Computed values

At the r2SCAN level, Co₄HfNbSi₄ [Cmmm] (+0.8% uniaxial strain along [100]) shows an a of 5.203 Å, a b-axis length of 9.593 Å, a c-axis length of 5.158 Å, a density of 7.991 g/cc, an average nearest-neighbor distance ⟨dNN⟩ of 2.334 Å and a smallest first-neighbour distance of silicon of 2.209 Å.

At the PET-OMAD-S (machine-learned potential) level, RuSn [Pm3̄m] shows an atomic volume of 16.3 A^3/atom.